Computed values

* In$_{5}$N$_{3}$P$_{2}$(11$\bar{2}$0) surface (space group R3m), 5.6 Å slab: HSE06 valence band maximum below the vacuum level 5.5 eV
* GaAgSTe(010) surface (space group Cc), 4.2 Å slab: LDA valence band maximum below the vacuum level 5.8 eV
* tin diselenide (SnSe$_{2}$) (space group R$\bar{3}$m), sheet, 3 layers thick: r2SCAN valence band maximum below the vacuum level 6.3 eV
* SnGeSi$_{4}$(100) surface (space group I$\bar{4}$m2), H-terminated 8.0 Å slab: optPBE-vdW valence band maximum below the vacuum level 4.7 eV